At the DFT-r2SCAN level, ZrPdZn2 (Cmcm) shows a reflectance (λ = 450 nm) of 54 %, a reflectance (λ = 550 nm) of 57 %, a reflectance (λ = 633 nm) of 53 % and a reflectance (λ = 650 nm) of 53 %.

According to DFT-r2SCAN, Hf4N3 (I4/mmm) has a reflectance (λ = 450 nm) of 42 %, a reflectance (λ = 550 nm) of 50 %, a reflectance (λ = 633 nm) of 59 % and a reflectance (λ = 650 nm) of 60 %.

At the DFT-r2SCAN level, TaAlB (Cmcm) shows a reflectance (λ = 450 nm) of 47 %, a reflectance (λ = 550 nm) of 42 %, a reflectance (λ = 633 nm) of 39 % and a reflectance (λ = 650 nm) of 38 %.

At the DFT-r2SCAN level, LaRh6Ge3Sb (P-6m2) shows a reflectance (λ = 450 nm) of 49 %, a reflectance (λ = 550 nm) of 50 %, a reflectance (λ = 633 nm) of 52 % and a reflectance (λ = 650 nm) of 53 %.